Relaxed structures from a DFT study of B at the coincidence interface of Ir(111) with TiN(001)

They can include metastable forms and reference structures, such as a clean host or a free molecule. Learned potentials proposed many of the starting structures, and made any amorphous part.

A slab (BIr96N44Ti44), relaxed in r2SCAN with the first 38 atoms held:
185
Lattice="-2.7187 9.4178 0 -10.8748 0 0 0 0 32.82" pbc="T T F"
N -5.937 3.401 12.62
N -4.242 0.839 12.66
N -7.629 5.966 12.664
N -11.836 6.86 12.755
N -9.361 8.602 12.848
N -13.565 9.404 12.761
Ti -6.284 1.342 12.916
N -8.371 1.734 12.872
Ti -3.92 2.897 12.92
Ti -7.946 3.894 12.921
N -10.057 4.355 12.94
N -3.48 5.051 12.913
Ti -5.589 5.459 12.915
N -5.197 7.61 12.901
Ti -2.211 0.412 13.002
Ti -10.405 1.964 12.961
N -1.811 2.458 12.957
Ti -12.258 4.905 12.988
Ti -9.641 6.406 12.987
Ti -3.129 7.415 12.988
Ti -7.311 8.134 12.992
Ti -11.398 8.884 12.959
Ir -7.953 2.192 15.015
Ir -2.466 2.212 15.036
Ir -3.888 4.589 14.987
Ir -5.247 6.966 15.037
Ir -9.377 4.56 15.053
Ir -9.305 9.245 15.056
Ir -5.199 2.216 15.267
Ir -6.604 4.586 15.267
Ir -10.712 6.916 15.329
Ir -7.972 6.931 15.275
Ir -6.56 9.273 15.293
Ir -3.856 9.263 15.343
Ir -10.679 2.202 15.418
Ir -12.03 4.558 15.425
Ir -2.5 6.92 15.391
Ir -12.048 9.262 15.391
N -2.087 0.415 6.53
N -6.296 1.271 6.502
N -10.503 2.131 6.549
N -3.811 2.981 6.518
N -8.035 3.839 6.513
N -5.548 5.547 6.509
N -9.761 6.403 6.523
N -3.08 7.259 6.537
N -7.281 8.116 6.506
N -11.49 8.978 6.527
Ti -5.921 3.411 6.643
N -12.224 4.69 6.553
Ti -4.182 0.846 6.652
Ti -8.407 1.704 6.687
Ti -1.714 2.558 6.711
Ti -10.138 4.264 6.707
Ti -3.44 5.115 6.699
Ti -7.662 5.971 6.651
Ti -11.859 6.831 6.688
Ti -5.176 7.681 6.683
Ti -9.388 8.55 6.672
Ti -13.588 9.408 6.689
N -4.193 0.84 8.61
Ti -6.3 1.263 8.638
N -5.923 3.409 8.592
Ti -8.03 3.842 8.65
Ti -5.545 5.555 8.647
N -7.653 5.978 8.611
N -11.856 6.835 8.649
Ti -7.28 8.116 8.64
N -9.383 8.545 8.644
Ti -2.094 0.407 8.669
N -8.4 1.698 8.658
Ti -10.503 2.128 8.706
N -1.719 2.551 8.704
Ti -3.815 2.979 8.655
N -10.13 4.268 8.693
Ti -12.227 4.691 8.708
N -3.447 5.123 8.682
Ti -9.753 6.414 8.663
Ti -3.084 7.264 8.683
N -5.182 7.692 8.663
Ti -11.484 8.975 8.674
N -13.586 9.402 8.651
Ti -4.189 0.825 10.709
Ti -8.388 1.712 10.732
Ti -5.922 3.411 10.676
Ti -7.658 5.993 10.711
Ti -11.842 6.85 10.745
Ti -9.366 8.563 10.72
Ti -2.725 9.399 10.749
N -2.1 0.4 10.815
N -6.306 1.268 10.757
N -10.501 2.133 10.847
Ti -1.73 2.544 10.841
N -3.815 2.977 10.778
N -8.036 3.838 10.771
Ti -10.124 4.278 10.81
Ti -3.45 5.106 10.776
N -5.542 5.548 10.769
N -9.746 6.418 10.8
N -3.092 7.262 10.819
Ti -5.193 7.666 10.751
N -7.281 8.116 10.782
N -11.47 8.981 10.799
N -12.222 4.69 10.859
Ir -6.647 1.391 17.387
Ir -8.015 3.749 17.399
Ir -5.255 3.781 17.436
Ir -3.897 1.443 17.459
Ir -1.195 1.41 17.538
Ir -2.564 3.761 17.488
Ir -9.368 6.104 17.484
Ir -6.615 6.12 17.451
Ir -3.926 6.13 17.465
Ir -10.707 8.485 17.534
Ir -7.993 8.466 17.469
Ir -5.259 8.493 17.5
Ir -9.339 1.422 17.555
Ir -10.692 3.768 17.575
Ir -12.057 6.109 17.591
Ir -2.544 8.458 17.584
Ir -6.627 2.979 19.649
Ir -10.703 0.636 19.728
Ir -7.97 0.636 19.717
Ir -5.271 0.633 19.655
Ir -2.565 0.633 19.706
Ir -9.327 2.986 19.739
Ir -3.924 2.984 19.693
Ir -1.2 2.981 19.715
Ir -7.981 5.329 19.667
Ir -5.28 5.328 19.681
Ir -2.567 5.326 19.715
Ir -12.046 7.693 19.747
Ir -9.333 7.69 19.698
Ir -6.634 7.693 19.677
Ir -3.929 7.682 19.721
Ir -10.686 5.334 19.751
Ir -10.707 2.204 21.945
Ir -7.98 2.199 21.938
Ir -5.276 2.201 21.922
Ir -2.556 2.198 21.924
Ir -6.627 4.547 21.93
Ir -12.069 4.555 21.945
Ir -9.338 4.553 21.949
Ir -3.918 4.553 21.926
Ir -7.987 6.9 21.935
Ir -5.272 6.911 21.905
Ir -2.561 6.906 21.921
Ir -12.063 9.254 21.928
Ir -9.34 9.259 21.928
Ir -6.637 9.263 21.921
Ir -3.912 9.263 21.929
Ir -10.699 6.906 21.954
Ir -9.347 1.406 24.122
Ir -6.634 1.412 24.14
Ir -3.917 1.412 24.123
Ir -1.193 1.419 24.134
Ir -5.282 3.766 24.143
Ir -2.552 3.771 24.141
Ir -12.074 6.125 24.125
Ir -6.627 6.118 24.113
Ir -3.919 6.118 24.136
Ir -7.988 8.464 24.138
Ir -5.276 8.47 24.128
Ir -2.556 8.474 24.131
Ir -10.699 3.772 24.157
Ir -7.995 3.769 24.161
Ir -9.344 6.107 24.164
Ir -10.704 8.47 24.15
Ir -10.716 0.629 26.299
Ir -7.993 0.63 26.309
Ir -5.267 0.619 26.306
Ir -2.554 0.624 26.298
Ir -6.592 2.953 26.318
Ir -3.915 2.979 26.306
Ir -1.238 2.961 26.311
Ir -5.279 5.329 26.304
Ir -2.55 5.345 26.303
Ir -12.078 7.685 26.304
Ir -9.345 7.733 26.317
Ir -6.627 7.678 26.302
Ir -3.92 7.695 26.301
Ir -9.357 2.912 26.421
Ir -10.768 5.371 26.419
Ir -7.934 5.364 26.422
B -9.352 4.548 27.586

A slab (BIr96N44Ti44), relaxed in r2SCAN with the first 38 atoms held:
185
Lattice="-2.7187 9.4178 0 -10.8748 0 0 0 0 32.82" pbc="T T F"
N -5.937 3.401 12.62
N -4.242 0.839 12.66
N -7.629 5.966 12.664
N -11.836 6.86 12.755
N -9.361 8.602 12.848
N -13.565 9.404 12.761
Ti -6.284 1.342 12.916
N -8.371 1.734 12.872
Ti -3.92 2.897 12.92
Ti -7.946 3.894 12.921
N -10.057 4.355 12.94
N -3.48 5.051 12.913
Ti -5.589 5.459 12.915
N -5.197 7.61 12.901
Ti -2.211 0.412 13.002
Ti -10.405 1.964 12.961
N -1.811 2.458 12.957
Ti -12.258 4.905 12.988
Ti -9.641 6.406 12.987
Ti -3.129 7.415 12.988
Ti -7.311 8.134 12.992
Ti -11.398 8.884 12.959
Ir -7.953 2.192 15.015
Ir -2.466 2.212 15.036
Ir -3.888 4.589 14.987
Ir -5.247 6.966 15.037
Ir -9.377 4.56 15.053
Ir -9.305 9.245 15.056
Ir -5.199 2.216 15.267
Ir -6.604 4.586 15.267
Ir -10.712 6.916 15.329
Ir -7.972 6.931 15.275
Ir -6.56 9.273 15.293
Ir -3.856 9.263 15.343
Ir -10.679 2.202 15.418
Ir -12.03 4.558 15.425
Ir -2.5 6.92 15.391
Ir -12.048 9.262 15.391
B -3.101 7.209 5.288
N -2.096 0.432 6.543
N -6.301 1.274 6.506
N -10.498 2.131 6.546
N -3.814 2.976 6.511
N -8.031 3.833 6.519
N -5.57 5.528 6.531
N -9.758 6.391 6.516
N -7.284 8.126 6.499
N -11.475 8.993 6.544
N -12.213 4.668 6.571
Ti -11.734 6.773 6.636
N -3.08 7.263 6.634
Ti -5.306 7.737 6.628
Ti -10.859 0.132 6.655
Ti -4.181 0.886 6.658
Ti -8.378 1.706 6.695
Ti -1.716 2.552 6.725
Ti -5.951 3.404 6.651
Ti -10.138 4.218 6.716
Ti -3.441 4.972 6.651
Ti -7.682 5.927 6.652
Ti -9.367 8.594 6.673
N -4.195 0.843 8.616
N -5.927 3.41 8.6
Ti -5.526 5.579 8.634
N -7.653 5.972 8.613
N -11.845 6.827 8.641
Ti -3.081 7.257 8.64
Ti -7.289 8.105 8.641
N -9.384 8.547 8.647
N -13.586 9.412 8.644
Ti -2.092 0.38 8.673
Ti -6.301 1.255 8.654
N -8.397 1.695 8.666
Ti -10.495 2.125 8.722
N -1.719 2.55 8.711
Ti -3.822 2.99 8.667
Ti -8.026 3.849 8.665
N -10.128 4.266 8.701
Ti -12.229 4.716 8.714
N -3.446 5.113 8.677
Ti -9.749 6.421 8.664
N -5.193 7.696 8.654
Ti -11.501 8.945 8.66
Ti -4.186 0.822 10.71
Ti -8.389 1.711 10.736
Ti -5.922 3.407 10.679
Ti -7.657 5.992 10.712
Ti -11.842 6.848 10.749
Ti -9.366 8.569 10.721
Ti -2.726 9.401 10.749
N -2.1 0.402 10.815
N -6.307 1.268 10.763
Ti -1.731 2.543 10.843
N -3.815 2.979 10.78
N -8.036 3.837 10.777
Ti -10.126 4.274 10.811
Ti -3.45 5.107 10.78
N -5.542 5.546 10.765
N -9.748 6.418 10.797
N -3.093 7.26 10.816
Ti -5.193 7.667 10.755
N -7.278 8.114 10.78
N -11.47 8.982 10.795
N -10.502 2.129 10.851
N -12.222 4.686 10.86
Ir -6.646 1.39 17.388
Ir -8.015 3.748 17.401
Ir -5.255 3.779 17.438
Ir -3.898 1.443 17.46
Ir -1.195 1.41 17.539
Ir -2.564 3.759 17.489
Ir -9.367 6.103 17.484
Ir -6.614 6.119 17.452
Ir -3.927 6.129 17.463
Ir -10.705 8.484 17.534
Ir -7.993 8.465 17.47
Ir -5.261 8.493 17.497
Ir -9.339 1.422 17.555
Ir -10.692 3.766 17.576
Ir -12.055 6.106 17.589
Ir -2.542 8.458 17.579
Ir -10.702 0.629 19.729
Ir -7.971 0.631 19.715
Ir -5.269 0.631 19.658
Ir -2.563 0.63 19.71
Ir -9.326 2.984 19.737
Ir -6.626 2.978 19.653
Ir -3.923 2.984 19.695
Ir -1.199 2.98 19.717
Ir -10.687 5.335 19.75
Ir -7.978 5.33 19.666
Ir -5.275 5.333 19.681
Ir -2.569 5.331 19.715
Ir -12.052 7.689 19.743
Ir -9.334 7.691 19.702
Ir -6.628 7.693 19.676
Ir -3.927 7.685 19.715
Ir -10.705 2.204 21.94
Ir -7.977 2.2 21.933
Ir -5.272 2.201 21.923
Ir -2.554 2.197 21.925
Ir -6.624 4.548 21.927
Ir -12.067 4.555 21.942
Ir -9.336 4.553 21.94
Ir -3.915 4.552 21.927
Ir -10.698 6.908 21.948
Ir -7.983 6.9 21.931
Ir -5.275 6.905 21.921
Ir -2.548 6.902 21.937
Ir -12.061 9.266 21.941
Ir -9.337 9.26 21.927
Ir -6.632 9.263 21.922
Ir -3.909 9.258 21.93
Ir -9.343 1.412 24.144
Ir -6.625 1.409 24.139
Ir -3.914 1.41 24.134
Ir -1.194 1.412 24.134
Ir -10.705 3.766 24.143
Ir -7.982 3.764 24.147
Ir -5.271 3.762 24.143
Ir -2.555 3.765 24.14
Ir -12.067 6.121 24.146
Ir -9.342 6.119 24.15
Ir -6.628 6.116 24.136
Ir -3.915 6.119 24.139
Ir -10.701 8.477 24.145
Ir -7.987 8.472 24.136
Ir -5.275 8.473 24.134
Ir -2.552 8.476 24.135
Ir -10.71 0.626 26.307
Ir -7.987 0.626 26.315
Ir -5.27 0.619 26.312
Ir -2.552 0.626 26.306
Ir -9.347 2.98 26.315
Ir -6.629 2.975 26.318
Ir -3.913 2.976 26.31
Ir -1.194 2.98 26.308
Ir -10.708 5.335 26.312
Ir -7.987 5.332 26.317
Ir -5.271 5.33 26.311
Ir -2.552 5.337 26.311
Ir -12.069 7.69 26.309
Ir -9.344 7.69 26.316
Ir -6.63 7.683 26.309
Ir -3.913 7.691 26.306

A slab (BIr96N44Ti44), relaxed in r2SCAN with the first 38 atoms held:
185
Lattice="-2.7187 9.4178 0 -10.8748 0 0 0 0 32.82" pbc="T T F"
N -5.937 3.401 12.62
N -4.242 0.839 12.66
N -7.629 5.966 12.664
N -11.836 6.86 12.755
N -9.361 8.602 12.848
N -13.565 9.404 12.761
Ti -6.284 1.342 12.916
N -8.371 1.734 12.872
Ti -3.92 2.897 12.92
Ti -7.946 3.894 12.921
N -10.057 4.355 12.94
N -3.48 5.051 12.913
Ti -5.589 5.459 12.915
N -5.197 7.61 12.901
Ti -2.211 0.412 13.002
Ti -10.405 1.964 12.961
N -1.811 2.458 12.957
Ti -12.258 4.905 12.988
Ti -9.641 6.406 12.987
Ti -3.129 7.415 12.988
Ti -7.311 8.134 12.992
Ti -11.398 8.884 12.959
Ir -7.953 2.192 15.015
Ir -2.466 2.212 15.036
Ir -3.888 4.589 14.987
Ir -5.247 6.966 15.037
Ir -9.377 4.56 15.053
Ir -9.305 9.245 15.056
Ir -5.199 2.216 15.267
Ir -6.604 4.586 15.267
Ir -10.712 6.916 15.329
Ir -7.972 6.931 15.275
Ir -6.56 9.273 15.293
Ir -3.856 9.263 15.343
Ir -10.679 2.202 15.418
Ir -12.03 4.558 15.425
Ir -2.5 6.92 15.391
Ir -12.048 9.262 15.391
B -1.36 4.654 5.311
N -2.091 0.412 6.522
N -6.292 1.265 6.507
N -3.833 2.961 6.542
N -8.031 3.826 6.503
N -5.552 5.557 6.501
N -9.744 6.417 6.542
N -7.286 8.119 6.511
N -11.486 8.974 6.522
N -10.491 2.109 6.566
Ti -5.944 3.366 6.644
Ti -10.009 4.205 6.647
Ti -3.568 5.18 6.642
Ti -11.851 6.97 6.647
N -3.091 7.275 6.55
Ti -4.213 0.837 6.66
Ti -8.408 1.654 6.694
Ti -1.718 2.416 6.657
N -12.226 4.692 6.66
Ti -7.638 6.016 6.651
Ti -5.175 7.726 6.69
Ti -9.36 8.552 6.681
Ti -2.713 9.401 6.701
N -4.198 0.841 8.617
Ti -3.794 3.006 8.641
N -5.924 3.404 8.594
Ti -8.03 3.85 8.649
Ti -5.552 5.543 8.647
N -7.653 5.98 8.613
Ti -9.772 6.382 8.65
N -11.856 6.845 8.641
Ti -2.101 0.419 8.682
Ti -6.297 1.27 8.654
N -8.399 1.695 8.665
Ti -10.506 2.151 8.708
N -1.719 2.54 8.698
N -10.121 4.26 8.685
Ti -12.224 4.682 8.661
N -3.457 5.127 8.674
Ti -3.079 7.238 8.687
N -5.183 7.694 8.669
Ti -7.284 8.107 8.656
N -9.379 8.54 8.652
Ti -11.474 8.971 8.689
N -13.585 9.4 8.658
Ti -4.19 0.82 10.711
Ti -8.391 1.706 10.733
Ti -5.924 3.407 10.677
Ti -7.657 5.998 10.711
Ti -11.842 6.854 10.746
Ti -9.366 8.564 10.724
N -2.1 0.403 10.817
N -6.306 1.267 10.763
N -10.502 2.131 10.848
Ti -1.73 2.544 10.847
N -3.815 2.976 10.773
N -8.04 3.838 10.769
Ti -10.123 4.274 10.82
Ti -3.455 5.109 10.784
N -5.539 5.547 10.767
N -9.746 6.417 10.796
N -3.092 7.263 10.821
Ti -5.191 7.667 10.752
N -7.281 8.116 10.789
N -11.471 8.976 10.803
Ti -2.727 9.397 10.751
N -12.222 4.687 10.855
Ir -6.646 1.391 17.388
Ir -8.015 3.749 17.401
Ir -5.255 3.78 17.437
Ir -3.898 1.443 17.46
Ir -1.195 1.411 17.539
Ir -2.563 3.76 17.489
Ir -9.367 6.104 17.484
Ir -6.614 6.12 17.451
Ir -3.927 6.13 17.463
Ir -10.705 8.484 17.534
Ir -7.993 8.465 17.47
Ir -5.261 8.494 17.497
Ir -9.339 1.423 17.555
Ir -10.691 3.767 17.575
Ir -12.055 6.107 17.588
Ir -2.541 8.459 17.58
Ir -10.701 0.629 19.728
Ir -7.971 0.632 19.714
Ir -5.269 0.632 19.658
Ir -2.563 0.631 19.71
Ir -9.326 2.985 19.738
Ir -6.626 2.979 19.652
Ir -3.923 2.985 19.694
Ir -1.199 2.981 19.717
Ir -10.687 5.336 19.749
Ir -7.978 5.331 19.666
Ir -5.275 5.333 19.68
Ir -2.569 5.332 19.715
Ir -12.052 7.69 19.743
Ir -9.334 7.691 19.701
Ir -6.628 7.694 19.676
Ir -3.927 7.686 19.715
Ir -10.705 2.204 21.94
Ir -7.977 2.2 21.933
Ir -5.272 2.201 21.923
Ir -2.554 2.198 21.925
Ir -6.624 4.548 21.926
Ir -12.067 4.556 21.942
Ir -9.336 4.554 21.94
Ir -3.916 4.552 21.926
Ir -10.698 6.909 21.948
Ir -7.983 6.9 21.931
Ir -5.275 6.906 21.921
Ir -2.548 6.903 21.937
Ir -12.061 9.267 21.941
Ir -9.337 9.261 21.927
Ir -6.633 9.264 21.922
Ir -3.909 9.259 21.93
Ir -9.344 1.413 24.143
Ir -6.625 1.41 24.139
Ir -3.915 1.411 24.134
Ir -1.195 1.413 24.133
Ir -10.705 3.767 24.143
Ir -7.983 3.765 24.147
Ir -5.271 3.763 24.142
Ir -2.556 3.766 24.14
Ir -12.067 6.122 24.146
Ir -9.342 6.12 24.149
Ir -6.628 6.117 24.136
Ir -3.916 6.12 24.139
Ir -10.701 8.477 24.145
Ir -7.987 8.473 24.136
Ir -5.275 8.473 24.133
Ir -2.552 8.476 24.135
Ir -10.71 0.627 26.307
Ir -7.987 0.627 26.315
Ir -5.27 0.62 26.312
Ir -2.553 0.627 26.305
Ir -9.348 2.981 26.315
Ir -6.629 2.976 26.317
Ir -3.913 2.977 26.31
Ir -1.194 2.981 26.308
Ir -10.709 5.335 26.312
Ir -7.987 5.333 26.317
Ir -5.271 5.331 26.311
Ir -2.552 5.337 26.311
Ir -12.07 7.691 26.309
Ir -9.345 7.69 26.316
Ir -6.63 7.684 26.309
Ir -3.914 7.692 26.306
